Simulation summary

AlSiCN (space group P3m1), +3% biaxial strain in the (11-20) plane / DFT-r2SCAN / strain energy E<sub>s</sub>: 28.16 meV per atom / average in-plane stress (σ<sub>xx</sub> + σ<sub>yy</sub>)/2 (tensile > 0): 14.14 GPa
V<sub>2</sub>TaSn (space group Cmcm), -0.75% biaxial strain in the (001) plane / PET-OMat-S (machine-learned potential) / strain energy E<sub>s</sub>: 1.621 meV per atom / average in-plane stress (σ<sub>xx</sub> + σ<sub>yy</sub>)/2 (tensile > 0): -2.120 GPa
TaP (space group I41md), +0.8% biaxial strain in the (001) plane / DFT (LDA) / strain energy E<sub>s</sub>: 2.637 meV per atom / average in-plane stress (σ<sub>xx</sub> + σ<sub>yy</sub>)/2 (tensile > 0): 3.331 GPa
SrO<sub>3</sub> (space group Aea2), +1.5% shear strain between [100] and [010] / MACE-MPA-0 (machine-learned potential) (remark: doubtful: it relaxed to a cell whose proportions differ from the given one's by over 8%) / strain energy E<sub>s</sub>: 0.294 meV per atom / shear stress component: 0.423 GPa
Li<sub>2</sub>O (space group P4<sub>2</sub>/mnm), -3.6% biaxial strain in the (110) plane / DFT-PBEsol / strain energy E<sub>s</sub>: 18.28 meV per atom / average in-plane stress (σ<sub>xx</sub> + σ<sub>yy</sub>)/2 (tensile > 0): -8.589 GPa
MgCd<sub>5</sub>S<sub>6</sub> (space group Cm), -1.2% biaxial strain in the (010) plane / BEEF-vdW / strain energy E<sub>s</sub>: 2.201 meV per atom / average in-plane stress (σ<sub>xx</sub> + σ<sub>yy</sub>)/2 (tensile > 0): -0.966 GPa
InGa<sub>3</sub>P<sub>2</sub>Sb<sub>2</sub> (space group R3m), +4.5% shear strain between [11-20] and [1-100] / DFT (LDA) / strain energy E<sub>s</sub>: 5.775 meV per atom / shear stress component: 1.543 GPa
OsGa<sub>3</sub> (space group P4<sub>2</sub>/mnm), -2.4% biaxial strain in the (001) plane / DFT-PBEsol / strain energy E<sub>s</sub>: 15.59 meV per atom / average in-plane stress (σ<sub>xx</sub> + σ<sub>yy</sub>)/2 (tensile > 0): -6.127 GPa